Simulation summary

| Compound | Case | Functional | Remark | net Pt deposition per ALD cycle at 100 °C [atoms/nm²] | net Si deposition per ALD cycle at 100 °C [atoms/nm²] | net Pt deposition per ALD cycle at 200 °C [atoms/nm²] | net Si deposition per ALD cycle at 200 °C [atoms/nm²] |
|---|---|---|---|---|---|---|---|
| thermal ALD of PtSi on Si-terminated PtSi(011) (axes b < a < c) from Pt(MeCp)(CH3)3, then SiH2I2 | doses: 10 Pa for 2 s then 100 Pa for 10 s, with 5 s purges | a mean-field microkinetic model on optB88-vdW//rev-vdW-DF2 (worse than guessing on published processes) | this model missed its lab check; growth from the precursor alone may be false; the model has no sink for the precursor's carbon, so any that stays limits growth; saturation is unsure, as dense layers rebuild the surface; no growth of PtSi, with solid SiC favoured; that may be false, as this functional puts deposition too far uphill | 0.00 | 0.00 | 0.00 | 0.00 |